Simulation summary

According to GGA-PBE, AgPO3 (I4_1) has a computed band gap of 2.86 eV.
At the HSE level, KBaHgBi (P4/nmm) shows a computed band gap of 1.00 eV.